Calculated properties

| formula | symmetry | case | method | result |
|---|---|---|---|---|
| orthorhombic Ca2Pd4Ge3Si | C222 | La_Ca, 1/6 substitution | HSE | density of states within about 0.4 eV of the Fermi energy 0.349 states/eV per atom |
| monoclinic Ca2PtCuAl4 | Pm | - | r²SCAN+SOC | calculated electronic band gap 0.00 eV |
| tetragonal Mg5Zn | P4/mmm | (110)-oriented surface, slab thickness = 11.2 Å | rev-vdW-DF2 | density of states within about 0.2 eV of the Fermi energy 0.498 states/eV per atom |
| tetragonal V4Rh4Co | I4/mmm | Au_Rh, 1/12 substitution | SG4 | density of states within about 0.4 eV of the Fermi energy 1.118 states/eV per atom |
| tetragonal Sc3Pd2 | P4/mmm | (110)-oriented surface, slab thickness = 9.2 Å | r²SCAN | density of states within about 0.2 eV of the Fermi energy 0.902 states/eV per atom |
| trirutile WV2O6 | - | - | PBEsol+DMFT | largest paramagnetic-state d-shell local moment at long times 1.909 μB; largest instantaneous d-shell moment m_inst 2.153 μB |
| Ga4Al3As4Sb3 | P1 | - | HSE | calculated maximum gap around the Fermi energy 1.184 eV; calculated HOMO-LUMO energy gap ΔE_HL 1.184 eV |
| cubic YRuRhSn | F-43m | (110)-oriented surface, slab thickness = 6.9 Å | r²SCAN | density of states within about 0.2 eV of the Fermi energy 0.571 states/eV per atom |